{"compound": "Si(111) saturated with one H on every outermost Si atom", "system": "reaction Si-H* + HfCl4 → Si-HfCl3* + HCl (ligand exchange on a hydrogen-ended surface), 1.15 nm² surface cell", "method": "r2SCAN+rVV10", "remark": "not checked against measurements", "activation barrier from the adsorbed state [eV]": 2.05, "ETS − E(separated reactants) [eV]": 1.70, "reverse barrier height with respect to the products in their adsorbed state [eV]": 0.35, "overall barrier height, largest energy difference between any state and a later, higher one, counting desorption [eV]": 2.05}
{"compound": "amorphous SiO2 with a surface F density of 4.1 nm⁻²", "system": "reaction F* + aniline → NHPh* + HF, 1.45 nm² supercell", "method": "optB88-vdW//r2SCAN+rVV10", "remark": "r2SCAN+rVV10 missed its lab check on barriers; one patch of a glass that a learned potential made; the slab has a lower form", "Ea from the adsorbed state [eV]": 1.54, "energy of the transition state with respect to the separated reactants [eV]": 0.66}